| formula | symmetry | system | method | lowest optical phonon at the zone centre (negative if imaginary) [cm⁻¹] | mean electronic relative permittivity | long-wavelength refractive index (mean over directions) |
|---|---|---|---|---|---|---|
| InAl₃PAs₃ | Pmm2 | uniaxially strained by -2% along [010] | r²SCAN+D3(BJ)-ATM | 59.95 | 8.626 | 2.937 |